Computed values

## LaNiIrAs2 (P4/nmm)
r²SCAN results
net magnetic moment μ: 0.00 Bohr magnetons per atom

## Mg2ZnBeTe4 (Pmn21)
r²SCAN results
net magnetic moment μ: 0.00 Bohr magnetons per atom